{"compound": "Ir(111) with one fcc-bound O atom per four top-layer Ir atoms (2×2 periodicity)", "system": "N atom (bonded to 2 C and Ti, and to Ir of the surface; one of 2 alike) of intact adsorbed Ti(NMe2)4, coverage 0.98 per nm²", "method": "r2SCAN on r2SCAN+rVV10 geometries", "remark": "partly dissociated, with a bond stretched by over 18%", "Bader charge of N (ground state) [e]": -1.10, "Bader charge of N (with the core hole, counting its charge) [e]": -1.13, "adsorbate's gain of Bader electrons with the core hole (which overstates the charge transfer)": 0.67}
{"compound": "one Li atom on free-standing monolayer 1H-WS2 with two neighbouring empty S columns", "system": "where it lands", "method": "r2SCAN+rVV10", "remark": "this method missed its lab check", "distance from the sheet's mid-plane [Å]": 2.46}
{"compound": "amorphous Ga-Zn-O with Ga:Zn = 1:1", "system": "Ga atom (bonded to 4 O; 3.06 Å from the defect) at an O vacancy (charge +2; the missing O was bonded to 2 Ga and 2 Zn; nearest metals Ga at 2.5 Å, Zn at 2.6 Å, Zn at 3.0 Å, Ga at 3.1 Å and Zn at 3.1 Å)", "method": "r2SCAN meta-GGA", "remark": "such values missed their lab check; a learned potential made the glass", "quadrupole coupling C_Q of ⁷¹Ga [MHz]": -24.2, "field-gradient asymmetry η": 0.15}
{"compound": "gas-phase dissociative ionization e⁻ + TeMe(NHMe) → TeMe⁺ + NHMe + 2 e⁻", "method": "ωB97M-V//ωB97X-D3(BJ)", "remark": "not checked against measurements", "thermochemical threshold energy at 0 K [eV]": 10.26}
{"compound": "reaction Ta(CH3NCH2)(N(CH3)2)* → Ta(N(CH3)2)* + CH3NCH2* on Al-terminated Al3Ta(110)", "method": "harmonic transition-state theory on r2SCAN+rVV10//rev-vdW-DF2", "remark": "the same calculation in rev-vdW-DF2 missed its lab check on barriers; a much lower path may exist", "log10 of the forward rate constant in s⁻¹ (200 °C)": -8.1, "log10 of the forward rate constant in s⁻¹ (300 °C)": -4.4, "log10 of the forward rate constant in s⁻¹ (400 °C)": -1.7, "log10 of the backward rate constant in s⁻¹ (300 °C, per site at unit coverages)": 7.3}
{"compound": "gas-phase silyl group transfer between SiBr₄ and Si₂H₆ producing SiH₃SiBr₃ and SiH₃Br", "method": "PW6B95-D3(BJ)//ωB97X-D3(BJ)", "remark": "not checked against measurements", "reaction enthalpy at 298 K [kJ/mol]": -12.9}
{"compound": "amorphous InGaZnO₄ with a surface OH density of 6.9 nm⁻²", "system": "N atom (bonded to 2 C and Hf; one of 2 alike) of intact adsorbed HfCp(NMe2)3, coverage 0.86 per nm²", "method": "PBEsol ΔSCF on r2SCAN+rVV10 geometries", "remark": "not checked against measurements; one small patch, and a learned potential made the glass; the surface is metastable, as it has a lower form", "core-level N 1s binding-energy shift (relative to N bonded to 2 C and Hf in gaseous HfCp(NMe2)3) [eV]": -0.18}
{"compound": "isolated He⁰–N⁰ atom pair", "system": "lowest electronic state found, spin-unrestricted", "method": "scalar-relativistic r2SCAN", "expectation value of S² (2 Å apart)": 3.75, "expectation value of S² (2.2 Å apart)": 3.75, "expectation value of S² (2.4 Å apart)": 3.75, "expectation value of S² (2.6 Å apart)": 3.75}
{"compound": "P-4m2 Si₃Ge with 7.5×10²⁰ Ga atoms/cm³ occupying 6.25% of the Ge positions", "system": "ordered alloy, periodic array of neutral dopants, at the undoped r2SCAN lattice, no spin-orbit coupling", "method": "TASK on r2SCAN geometries", "remark": "not checked against measurements", "Fermi level below the valence band edge [eV]": 0.308, "Fermi level below the conduction band edge [eV]": 1.022}
{"compound": "Ta at the Σ17 (530)[001] symmetric tilt grain boundary in bcc Mo", "system": "one solute atom per 0.87 nm²", "method": "DFT (PBEsol)", "remark": "only its sign in r2SCAN was checked against measurements", "Rice-Wang change in the work of separation per solute atom (negative if embrittling) (solute at its most stable site on either fracture surface) [eV]": 0.04}
{"compound": "gaseous AlMe2(StBu)", "system": "name: (tert-butanethiolato)dimethylaluminium", "method": "ωB97M-V//ωB97X-D3(BJ)", "remark": "not checked against measurements", "vertical ionization energy [eV]": 8.79, "adiabatic ionization energy [eV]": 8.24, "adiabatic electron affinity [eV]": 0.05, "anion vertical detachment energy [eV]": 1.02}
{"compound": "amorphous In2O3", "system": "In atom (bonded to 5 O; 3.90 Å from the defect) at an O vacancy (charge +2; the missing O was bonded to 3 In; nearest metals In at 2.5 Å, In at 2.9 Å, In at 3.2 Å, In at 3.6 Å and In at 3.8 Å)", "method": "r2SCAN meta-GGA", "remark": "such values missed their lab check, which had only other elements; a learned potential made the glass; includes a lasting rearrangement of the glass", "quadrupole coupling C_Q of ¹¹⁵In [MHz]": -213, "field-gradient asymmetry η": 0.74}